Within r2SCAN meta-GGA, La5Al3 (I4/mcm) is found to have a density of states at the Fermi level of 0.97 per eV per atom.
Within r2SCAN+rVV10, NaPbInCl<sub>6</sub> (P-31c, No. 163) is found to have a main component V<sub>zz</sub> of the EFG tensor at In of 0.15 ×10²¹ V/m², a (V<sub>xx</sub> − V<sub>yy</sub>)/V<sub>zz</sub> at the In site of 0.00, a magnitude of the In quadrupole coupling constant of 2.79 MHz, a maximum indium nuclear quadrupole resonance (NQR) frequency of 0.465 MHz, a main component V<sub>zz</sub> of the EFG tensor at Cl of 12.4 ×10²¹ V/m² and a (V<sub>xx</sub> − V<sub>yy</sub>)/V<sub>zz</sub> at the Cl site of 0.50.
CoFe<sub>2</sub>V<sub>3</sub>(PO<sub>4</sub>)<sub>6</sub> (P1, No. 1) was studied in r2SCAN+U, where its Bader volume averaged over Co sites equals 8.7 Å³, its Bader volume averaged over Fe sites equals 10.9 Å³, its Bader volume averaged over V sites equals 6.9 Å³, its Bader volume averaged over P sites equals 2.8 Å³ and its Bader volume averaged over O sites equals 14.9 Å³.
Within r2SCAN+rVV10, AgMgIn2Te4 (Fmm2) is found to have a main component V<sub>zz</sub> of the EFG tensor at In of 1.51 ×10²¹ V/m², a (V<sub>xx</sub> − V<sub>yy</sub>)/V<sub>zz</sub> at the In site of 0.94, a magnitude of the In quadrupole coupling constant of 28.2 MHz and a maximum indium nuclear quadrupole resonance (NQR) frequency of 4.34 MHz.
Sn3SeS2 (P-3m1) was studied in HSE06 hybrid DFT, where its calculated electronic band gap equals 0.0 eV.
K<sub>2</sub>GaSb<sub>2</sub> (Pnma, No. 62) was studied in r2SCAN+rVV10, where its calculated smallest direct gap including spin–orbit coupling (SOC) equals 1.29 eV.
Within r2SCAN meta-GGA, Sr2PO3N (Pnma) is found to have an effective mass of electrons along the crystallographic c axis of 0.49 m0, a b-axis electron effective mass of 0.50 m0 and an electron effective mass along a of 0.54 m0.
Within r2SCAN shifted to the HSE06 gap, Li<sub>2</sub>CuPdO<sub>4</sub> (P2/m, No. 10) is found to have a long-wavelength refractive index of 2.44, an ion-clamped dielectric constant of 5.96, an index of refraction at 589 nm of 2.64, a Δn (long-wavelength limit) of 0.227, a refractive-index anisotropy at 589 nm of 0.313 and an energy at which direct absorption first reaches 1 per micrometre of 2.58 eV.
Cs3Tl3CdCl8 (R-3m) was studied in r2SCAN+rVV10 shifted to the HSE06 gap, where its long-wavelength refractive index equals 1.75, its ion-clamped dielectric constant equals 3.07, its index of refraction at 589 nm equals 1.79, its Δn (long-wavelength limit) equals 0.004, its refractive-index anisotropy at 589 nm equals 0.005 and its Abbe number V<sub>d</sub> equals 28.
Within r2SCAN meta-GGA, beta-UO<sub>2</sub>(SO<sub>4</sub>) is found to have a non-SOC r2SCAN band gap of 2.42 eV.
Within r2SCAN meta-GGA, Mo<sub>2</sub>Fe<sub>6</sub>P<sub>3</sub> (Pmmn, No. 59) is found to have a free-carrier plasma frequency of 2.08 eV, an RMS Fermi velocity of 1.86 ×10⁵ m/s, an interconnect figure of merit ρλ of 23.9 ×10⁻¹⁶ Ω m², a smallest principal plasma frequency of 1.80 eV, a maximum Drude plasma frequency of 2.39 eV and a ρ × λ (best axis) of 17.4 ×10⁻¹⁶ Ω m².
Cs<sub>4</sub>Pb<sub>3</sub>F<sub>10</sub> (I4/mmm, No. 139) was studied in r2SCAN shifted to the HSE06 gap + SOC, where its RI at 589 nm (polarization ⊥ c) equals 1.74 and its refractive index along the c axis at 589 nm equals 1.73.
Co<sub>2</sub>NiPt (Pmm2, No. 25) was studied in HSE06 hybrid DFT, where its calculated electronic band gap equals 0.0 eV.
Within r2SCAN+U, Br5FRb2U (Cm) is found to have a hole effective mass along the b axis of 5.4 m0, an effective mass of holes at an angle of 21° to [101] of 13 m0 and an effective mass of holes at an angle of 12° to [10−1] of 31 m0.
VP<sub>2</sub>O<sub>7</sub> (P2<sub>1</sub>/c, No. 14) was studied in r2SCAN+U shifted to the HSE06 gap, where its refractive index (589 nm, 10° from c) equals 1.75, its refractive index along the b axis at 589 nm equals 1.82 and its refractive index at 589 nm nearly parallel to a* equals 2.00.
Within r2SCAN shifted to the HSE06 gap, Rb<sub>3</sub>NiO<sub>2</sub> (P4<sub>1</sub>2<sub>1</sub>2, No. 92) is found to have a long-wavelength refractive index of 1.78, an ion-clamped dielectric constant of 3.16, an index of refraction at 589 nm of 1.83, a Δn (long-wavelength limit) of 0.056, a refractive-index anisotropy at 589 nm of 0.071 and an energy at which direct absorption first reaches 1 per micrometre of 3.37 eV.